DFT results

According to hybrid DFT (HSE06), complex of one oxygen vacancy and 2 hydrogen atoms near the a-Al2O3/a-InGaZn4O7 interface (6.4 Å from interface 1 on the amorphous InGaZn4O7 side) (remark: one site in one model; the passivant doesn't stay bonded at the defect) has a net spin moment (charge state +3) of 1 μB and a largest Hirshfeld spin of one atom, on In (charge state +3) of 0.36 μB.